Simulation summary

- GeO7Sc2Si (Cm, No. 8): DFT-PBE lattice constant a 6.563 angstrom, b lattice parameter 8.690 angstrom, cell length c 4.863 angstrom, ρ 3.716 g/cm^3, ⟨d_NN⟩ 1.764 angstrom, β (conventional cell) 102.8 deg
- Ge2SSeSn2Te2 (Pm, No. 6), +3% biaxial strain in the (001) plane: r²SCAN+rVV10 computed direct gap E_g,dir 0.428 eV
- Au2Na2SeTe (P4mm, No. 99): PET-MAD-S 1.6 (machine-learned potential) lowest ω_opt(Γ) (< 0 if imaginary) -60.86 cm⁻¹
- D019 GaTi3 (P63/mmc, No. 194), -0.75% biaxial strain in the (0001) plane: DFT (r2SCAN) (remark: without LO-TO splitting) ω_max(Γ) 306 cm⁻¹
- AlAs4Ga3 (I-42m, No. 121): rev-vdW-DF2 (remark: without LO-TO splitting) ω_max(Γ) 348 cm⁻¹
- CuGaPCl (I212121), -1% biaxial strain in the (100) plane: PET-OMAD-S+D3(BJ) (machine-learned potential) elastic strain energy 0.764 meV atom⁻¹, average in-plane normal stress (+ tensile, − compressive) -0.640 GPa
- MnNaO2 (P-1, No. 2), at 4.5 GPa: DFT-PBE (remark: doubtful) electron effective mass 1.45 m₀
- Ge5Sn3 (P3m1, No. 156): PET-OMat-S (machine-learned potential) ΔH_f 0.0 eV/atom
- hcp Ag, -1.5% biaxial strain in the (11-20) plane: DFT (r2SCAN) (remark: doubtful: the k-mesh, or the interpolation on it, may be too coarse) elastic strain energy 3.984 meV atom⁻¹, average in-plane normal stress (+ tensile, − compressive) -2.270 GPa
- YAlPAs (R3m): GW (G0W0 from PBE) computed direct gap E_g,dir 2.415 eV
- BiCl4Tl (Cmmm, No. 65): DFT-PBEsol computed band gap 1.5 eV
- AlN3ScY (P3m1, No. 156): PET-OMat-S+D3(BJ) (machine-learned potential) elastic modulus C44 123.7 GPa